Computed values

When HfTiSiGe in Pmmm is calculated with LDA (VWN) (remark: doubtful: it includes the strain energy of another functional's geometry), the energy of mixing from Ti2SiGe and Hf2SiGe in the Pmmm structure is 12.91 meV/atom.